First-principles data

Calculations on CdI2-type silicon(IV) sulfide [P$\bar{3}$m1] (uniaxial strain ε = +1% along [11$\bar{2}$0]) with HSE06+D3(BJ) yield a computed band gap of 2.14 eV.

Calculations on AlGaInN$_{3}$ [P3m1] (under an applied pressure of 5 GPa) with DFT (r2SCAN) yield a computed band gap of 1.28 eV.

With DFT (LDA), we obtain for ZrMo2C [P63/mmc] a computed band gap of 0.00 eV.

Calculations on RuVMoC [P$\bar{3}$m1] with hybrid DFT (HSE06) yield a computed band gap of 0.00 eV.

Calculations on RhAu2Zn3 [P4/mmm] (on the lattice of RhNi2Zn3) with r²SCAN+rVV10 yield a computed band gap of 0.00 eV.

With r²SCANh, we obtain for cubic perovskite YbCsCl$_{3}$ [Pm$\bar{3}$m] (+2.4% [110] uniaxial strain, lateral dimensions fixed) a computed band gap of 2.22 eV.

Calculations on Zn4Mg2Se4TeS [Cm] with DFT (LDA) yield a computed band gap of 0.78 eV.

Calculations on Mg2ZrTi [P4mm] with hybrid DFT (HSE06) yield a computed band gap of 0.00 eV.

With PBEsol+D3, we obtain for Ca$_{4}$TeSF$_{4}$ [C2/m] (lattice fixed to that of Ca$_{4}$SeSF$_{4}$) a computed band gap of 2.27 eV.

With r²SCAN+SOC, we obtain for YPt2Zn [I4/mmm] a computed band gap of 0.00 eV.

With HLE17, we obtain for Sn$_{4}$S$_{3}$O$_{3}$ [Cm] a computed band gap of 1.19 eV.

Calculations on CoMgGe [P4/nmm] ((001) biaxial strain, ε = +1.5%) with HISS yield a computed band gap of 0.00 eV.